Computed values

amorphous SiO2 with 4.1 F per nm², reaction RuCp2 → Ru(C5H5)* + C5H5* (opening one of the surface's Si-O bonds; RuCp2 = bis(cyclopentadienyl)ruthenium), 1.45 nm² cell / r2SCAN+rVV10 (remark: one patch of a glass that a learned potential made; the slab has a lower form) / length of the new Ru-O bond in the product 2.02 Å / length of the new C-Si bond in the product 1.86 Å
bare amorphous Al2O3, reaction RuCp2 → Ru(C5H5)* + C5H5* (RuCp2 = bis(cyclopentadienyl)ruthenium), 1.11 nm² cell / r2SCAN+rVV10 (remark: one patch of a glass that a learned potential made) / length of the new Ru-O bond in the product 2.15 Å / length of the new C-Al bond in the product 2.06 Å
amorphous HfO2 with 6.7 OH/nm², reaction Ru(acac)3 → Ru(acac)2* + acac* (Ru(acac)3 = tris(acetylacetonato)ruthenium), simulation cell cross-section 2.39 nm² / r2SCAN+rVV10 (remark: one patch of a glass that a learned potential made) / length of the new Ru-O bond in the product 2.05 Å / length of the new O-Hf bond in the product 2.24 Å
amorphous Si2N2O with 1.7 NH2, 3.4 OH and 3.4 NH per nm², reaction O-H* + RuCp2 → O-Ru(C5H5)* + CpH (RuCp2 = bis(cyclopentadienyl)ruthenium), 1.18 nm² cell / r2SCAN+rVV10 (remark: its edge-sharing tetrahedra may be unusually reactive; one patch of a glass that a learned potential made; the slab has a lower form) / length of the new Ru-O bond in the product 1.92 Å